Computed values

1. antiferrodistortive SrTiO$_{3}$, substitutional mercury on the titanium site (Hg$_{\mathrm{Ti}}$), spin-polarized, total moment 1 μB at charge state +1 and 0 μB at charge state 0, not the lowest-energy structure but a metastable one at charge state +1: hybrid DFT (HSE06) (remark: one charge is never the lowest (negative U); depends on the cell's size; may include a distortion of the host itself) ΔQ (+1/0) 4.75 amu^½ Å, max. atomic displacement, +1/0 0.33 angstrom
2. intermediate of the aqueous Hf(OH)$_{3}$-OHf(OH)$_{3}$ + H$_{2}$PO$_{4}$⁻ reaction (Hf–O cleavage, HfO$_{2}$ cluster model), 3 further explicit waters, etchant at 1 mol/L, a path on which the metal first binds the new group; at this point: with the bond whole and a new group other than water on the metal: ωB97M-V/SMD//B3LYP-D4 Wiberg bond index of the Hf–O bond to the leaving group 0.43, charge of the central Hf in Knizia's intrinsic atomic orbital scheme 1.70 e, IAO partial charge of the leaving oxygen atom -0.81 e
3. SiH$_{2}$I$_{2}$ on the Co/Si-terminated (100) surface of CoSi at an initial Cl coverage of 8.5 atoms nm⁻², supercell area of 1.17 nm²: rev-vdW-DF2 (remark: a rough estimate, and no saddle) energy required to push the molecule through the adsorbed layer, relative to the gas 0.95 eV
4. gas-phase formation of Ni(SiCl$_{3}$)Cl and HCl from NiCl$_{2}$ and SiHCl$_{3}$ by silylation: ωB97X-D3(BJ) H-Cl distance (new bond, second product) 1.28 angstrom, Mayer bond order of the second product's new hydrogen–chlorine bond 0.99
5. OH/H-terminated Si(100)-(2×1) (one of each per dimer, all OH on the same side of the dimer row), P atom (in Cl2P; bonded to 2 Cl, and to Si of the surface) of reacted PCl3 (split into Cl2P (on Si) and Cl (on Si)), coverage = 0.85/nm2: r2SCAN ΔSCF on r2SCAN+rVV10 geometries (remark: not checked against measurements; the surface is metastable, as it has a lower form; other products may be lower; less sure, as electrons probably drifted into a level that the hole pulls down) ΔBE(P 2p3/2) vs. gas-phase PCl$_{3}$ (reference P bonded to 3 Cl) -3.83 eV, final-state contribution to the P 2p3/2 core-level shift relative to P bonded to 3 Cl in gas-phase PCl$_{3}$ -2.26 eV
6. Ni2Si [Pnma], Rh migration by the interstitial mechanism, axes b < a < c: PBEsol on r2SCAN geometries (remark: not checked against measurements) migration energy along [010] 1.65 eV, migration barrier in all three dimensions 1.71 eV, highest saddle-point energy along the Rh diffusion path relative to bulk Rh 4.49 eV
7. hydroxylated wurtzite ZnO(0001) (5.6 bridging OH/nm²), surface O atom (bonded to H and 2 Zn; donating an H bond to O; 0.2 Å above the adsorbate-free surface's top heavy atom; one of 2 alike) beside the adsorbed product of the step O-InMe(dmp)* + H2O → O-In(OH)(dmp)* + CH4 (earlier: InMe2(dmp) binds at O-H and loses Me as CH4; dmp = 3-dimethylaminopropyl), coverage = 0.92/nm2: PBEsol ΔSCF on r2SCAN+rVV10 geometries (remark: its lab check passed, but had no case like this; the slab has an unscreened polarization field; the slab's own field lowers the top's lines by roughly 0.2 eV against the substrate's; the product may have lower forms) O 1s binding energy (referenced to the vacuum level of the adsorbate-free surface, calibrated to one measured line) 534.11 eV, binding energy offset of the oxygen 1s photoemission peak from the substrate's own peak 0.58 eV
8. Al1 As8 Ga7 [No. 216], substitutional cobalt on the gallium site (Co$_{\mathrm{Ga}}$), chemically ordered alloy, 4a site, 4 As neighbors, mean bond length 2.46 Å, elemental reservoirs: rev-vdW-DF2 with HSE06 band edges (remark: not checked against measurements) E$_{form}$ (E$_{F}$ at midgap) 1.53 eV, q minimizing the formation energy E$_{f}$(q) at E$_{F}$ = E$_{g}$/2 above the VBM -1 e
9. In-Ga-Zn oxide (amorphous, 2:1:3 metal atomic ratio), 14 O atoms (those within 4 Å of the defect) at an O vacancy holding two H (charge 0; as two H on metals; the missing O was bonded to 3 In and 1 Zn; nearest metals In at 2.0 Å, Zn at 2.3 Å, In at 2.5 Å, In at 2.5 Å and Zn at 2.6 Å): DFT (r2SCAN) (remark: not checked against measurements; a learned potential made the glass) mean O 1s ΔBE (initial state, same atoms, defective minus defect-free) 0.02 eV
10. atomic Ni adlayer on Al-terminated NiAl(100), supercell area of 1.0 nm²: rev-vdW-DF2 eΦ at an adsorbate coverage of 23.1 per nm² 4.91 eV, Δq$_{Bader}$ per adsorbate (mean, negative for electron gain) at 23.1 nm⁻² -0.49 e
11. α-cristobalite SiO$_{2}$(101) slab bearing 4.9 single silanols (≡Si-OH) per square nanometer of surface, band of the O-H stretch of weakly hydrogen-bonded OH bonded to Si (the lower in wavenumber of 2 such; one mode per cell) at the reacting site after the step O-Ru(C5H5)* + H2O + H2O → O-Ru(OH)* + CpH + H2O (earlier: RuCp2 binds at O-H and loses Cp as CpH), 1.6 nm² surface cell: DFT (PBEsol) (remark: such values missed their lab check in r2SCAN+rVV10; the product may have lower forms) ω$_{harm}$ 3520 cm^-1
12. a-LaAlO$_{3}$, reaction Al-O + H2 → Al-H + H-O of one molecule with one Al-O bond, at a representative 1.76 Å Al–O bond, with the attacked Al coordinated by 4 O, and the leaving O by 2 Al and 1 La at 113° and 125° to that bond: r2SCAN+rVV10 (remark: this method missed its lab check on reaction energies; a learned potential made the glass; other bonds change too; the search is unsure in glasses with a metal; the attacked bond doesn't fully break) Gibbs free energy of reaction at 25 °C with each gas at 1 bar 2.15 eV, Gibbs free energy of reaction at 400 °C with each gas at 1 bar 2.67 eV, Gibbs free energy of reaction at 900 °C with each gas at 1 bar 3.38 eV